With r2SCAN-L, we obtain for Cs4 O6 S1 Se1 (P3m1) (remark: doubtful: it includes the strain energy of another functional's geometry) a ΔH_mix relative to Cs₂SO₃ (P3̄m1) and Cs₂SeO₃ (P3̄m1) of 1.042 meV atom⁻¹.